[r2SCAN+SOC] Y-Pt-Ga compound Y4PtGa3 in P1, #1, neutral platinum self-interstitial, 32-atom cell, from the pure elements (remark: doubtful: it includes the strain energy of another functional's geometry): formation energy = 0.08 eV
[B3LYP] strontium lanthanum oxide Sr3La4O9 in R3, #146: computed largest eigenvalue gap in the neighborhood of the Fermi level = 4.976 eV, computed gap between the highest occupied and lowest unoccupied levels = 4.976 eV
[HSE06] YAuSi in P63mc, neutral Au vacancy, 24-atom cell, from the pure elements (remark: doubtful: it includes the strain energy of another functional's geometry): formation energy = 2.04 eV
[vdW-DF-C09] monoclinic V6C5(1 1 0) in C2/m, #12, 12.5 Å film: density of states within about 0.2 eV of the Fermi energy = 0.601 states/eV per atom
[r2SCAN] Cd2HgSe2Te(0 1 0) in Cm, #8, 4.4 Å film: electron affinity = 3.72 eV
[PET-OMat-S (machine-learned potential)] Pd-Cu compound PdCu3 in I4/mmm, #139, (1 0 0) slab, 3.7 Å film: surface formation energy = 1.57 J m-2
[PET-OMAD-S (machine-learned potential)] Ca-La-Pt-In compound CaLaPt4In2 in P-6m2, #187: mean atomic volume = 20.8 Å³ per atom
[HSE06] Ta3Si5C8 in P3m1, #156: formation energy = 0.00 eV/atom
[HSE06] sodium silver chloride Na2AgCl3 in Immm, #71: formation energy = -1.48 eV/atom
[HSE06] potassium sodium chromium oxide KNa2CrO4 in I-42m, #121 (remark: doubtful: it includes the strain energy of another functional's geometry): formation energy = -1.80 eV/atom
[r2SCAN] Mn-Pd compound MnPd4 in I4/m, #87 (remark: not the ground state): magnetic moment per atom = 1.07 Bohr magnetons per atom
[PET-OMat-S (machine-learned potential)] V-Fe-Pt compound VFePt2 in P4/mmm, #123, neutral vanadium on the iron site, 32-atom cell, from the pure elements: formation energy = -0.36 eV
[PBEsol] rubidium hexaiodopalladate(IV) (Rb2PdI6) in I4/m, #87, (1 0 1) slab, 19.0 Å film: surface formation energy = 0.09 J m-2
[HSE06] La2ZnIn in P4/mmm, (110) surface, 10.6 Å film (remark: doubtful: it includes the strain energy of another functional's geometry): surface formation energy = 0.82 J m-2
[HISS] Ba3IrO6 in C2/m, (010) surface, 9.0 Å film (remark: not the ground state; doubtful: the cells may differ in a second way, such as a distortion that only some of them made, so their differences needn't come from the stated change): computed bandgap = 1.89 eV
[r2SCAN] tantalum disilicide (TaSi2) in P3_212, #153, neutral tantalum vacancy, 27-atom cell: density of states within about 0.4 eV of the Fermi energy = 0.274 states/eV per atom
[optB88-vdW] SrFeB in P4/nmm, (100) surface, 7.4 Å film: WF = 2.52 eV
[PBEsol] hafnium titanium silicide Hf5TiSi6 in C2, #5: density of states within about 0.4 eV of the Fermi energy = 0.331 states/eV per atom, Hill-averaged shear modulus GH = 99.70 GPa, polycrystalline Young's modulus (Hill) = 247.5 GPa, ω_max(Γ) of the simulation cell = 448.6 1/cm, TiSi–HfSi mixing energy (Cmcm endmembers as reference) = 12.30 meV atom⁻¹, Poisson's ratio (Hill) = 0.241
[PET-OMAD-S (machine-learned potential)] La2IrPd in P4/mmm: elastic stiffness constant C44 = 5.68 GPa, Poisson's ratio (Hill) = 0.447, longitudinal wave velocity of the polycrystalline aggregate = 3.083 km/s, polycrystalline transverse sound velocity = 0.959 km/s, Debye temperature ΘD from the average sound velocity = 114.2 K
[EV93] BaMn3As3 in P63/m, (10-10) surface, 15.0 Å film (remark: doubtful): WF = 2.76 eV
[HISS] scheelite lutetium vanadate(1 0 1), 4.5 Å film: electron affinity = 2.82 eV
[r2SCAN+D3(BJ)-ATM] Bi2SeO6 in Ccce, #68: formation energy = -1.13 eV/atom
[r2SCAN] manganese cobalt gallium carbide Mn2Co4Ga2C in I4/mmm, #139, (1 0 1) slab, 4.2 Å film: density of states within about 0.2 eV of the Fermi energy = 0.583 states/eV per atom, electron spin polarization in an energy window around EF = -47.77 %, highest spin magnetic moment among all atomic sites = 3.543 μB
[LDA] cesium thallium zinc antimonide CsTlZn2Sb2 in P-3m1, #164, (11-20) slab, 11.3 Å film: electron affinity = 3.22 eV